First-principles data

At the r²SCAN level, SrNb5Se8 (space group C2/m) shows a v_F (rms) of 3.30 10⁵ m/s, a Drude plasma frequency for E ∥ a of 0.56 eV, a ħω_p,b of 2.97 eV and an intraband plasma frequency for c-axis polarisation of 0.58 eV.
According to r²SCAN, high-temperature V3O5 (space group C2/c) has an optical transmission window width above the lowest-energy plasmon of 0.00 eV, a width of the photon-energy range with indefinite permittivity of 0.00 eV, a CIELAB chroma of 36, a CIE L* of 37, a redness (a*) of 32 and a CIELAB b* of -16.
According to r²SCAN, Sr2ErBiO6 (space group P21/c) (remark: 4f moments left out) has a magnetization M of 0.00 μ_B/atom.
According to r²SCAN, AgGaCr4S8 (space group F-43m) has a formation enthalpy of -0.96 eV per atom.
At the phonons at Γ and the response to a field (r²SCAN) level, Bi3GaS6 (space group Cmc21) shows a static relative permittivity supplied to AMSET of 76.3 and an effective POP energy of 23 meV.
According to Boltzmann equation in r²SCAN, with Ra's mass set to 87.6, Ra2BaO3 (space group P-3m1) (temperature: 300, mass of: Ra, mass: 87.6) has an average phonon linewidth-to-frequency ratio at 300 K from the r2SCAN Boltzmann transport equation with the mass of one element modified of 12.85 %.
At the r²SCAN with independent particles and r²SCANh's gap, where absorption reaches 1 per μm level, Si3As4 (space group P-43m) (gap: own, wavelength: 589, thickness: 500) (remark: by direct transitions alone, 0.26 eV above the indirect gap) shows a photon energy at α = 1 × 10⁴ cm⁻¹ of 1.36 eV.
According to AMSET without the carriers' screening of phonons (r²SCAN's bands fitted to HSE06's, with spin-orbit coupling), chalcopyrite ZnSiAs2 (space group I-42d) has a relative contribution of polar optical phonons to hole scattering in the pure crystal at 900 K of 86 %, a p-type power factor anisotropy at 900 K (AMSET, best-axis peak over worst-axis value at the same doping) of 1.1, a maximum p-type power factor along the best axis at 900 K from AMSET of 58.0 μW/(cm K²), a σ (p = 10¹⁹ cm⁻³, 900 K, AMSET) of 77 S/cm and an AMSET carrier mobility at a p-type doping level of 10¹⁹ cm⁻³ and T = 900 K of 48 cm²/(V s).
According to r²SCAN, CoTi3S6 (space group R-3) has a formation enthalpy of -1.41 eV per atom.
According to r²SCAN, from the optical spectrum, Ca3Pd4Ge4 (space group Immm) has a free-carrier plasma energy of 4.29 eV.
At the HSE06 level, BiScS3 (space group Pnma) shows a theoretical direct gap E_g^dir of 2.54 eV.
At the derived from AMSET without the carriers' screening of phonons (r²SCAN's bands fitted to HSE06's, with spin-orbit coupling), and from the phonons' Boltzmann equation (r²SCAN+U) level, NaNiIO6 (space group P312) shows a dimensionless figure of merit at 600 K, optimized over hole concentration, with the phonon thermal conductivity scaled from 300 K of 0.0281.
At the r²SCAN level, the (101) face of Fe2AlB2 MAB phase shows a work function φ of 4.85 eV.
At the r²SCAN level, Ca6AuGa (space group P21/m) shows a mean atomic volume of 33.2 Å3/atom.
According to r²SCAN, the (100) surface of W3Fe3N (space group Fd-3m) has an E_surf of 2.90 J/m^2.
According to optB88-vdW, B2 CoAl has a ρ of 6.20 g/cm³, an energy above the convex hull of competing phases of -93 meV/atom and a D(E_F) of 0.38 per eV per atom. As measured, it has a density of 6.04 g/cm³ (cubic, theoretical density).
According to r²SCAN+rVV10, Sc5SbSe4 (space group R-3m) has a theoretical E_gap of 0.00 eV.
According to r²SCAN+rVV10, NbIBr2Cl (space group C2/m) has a theoretical E_gap of 1.03 eV.
According to DD-RSH-CAM with spin-orbit coupling, KSnO2 (space group P-1) has a theoretical E_gap of 4.79 eV.
At the strained cells' levels (r²SCAN, without spin-orbit coupling) level, ScAlCO (space group P63mc) shows a deformation potential constant E_1 for electrons of 2.2 eV.
According to the bands' velocities (r²SCAN, with PBEsol's spin-orbit correction), Zr2TaGe2 (space group P4/mbm) has an unscreened plasma frequency (r2SCAN, spin-orbit corrected where applicable) of 3.40 eV.
At the HSE06 level, ZnMn2O4 (space group I41/amd) shows an optical birefringence at a wavelength of 193 nm based on the HSE06 electronic structure of 0.330 and an index of refraction at λ = 193 nm (HSE06) of 2.45.
According to Boltzmann equation in r²SCAN+U, PtCrSbO6 (space group P42nm) has a coherence fraction κ_C/κ_L at 300 K (r2SCAN+U, BTE) of 0.73 % and a mean relative phonon linewidth at 300 K (BTE, r2SCAN+U) of 0.52 %.
At the r²SCAN level, the (116) face of chalcopyrite MgSiP2 shows an E_surf of 1.05 J/m^2.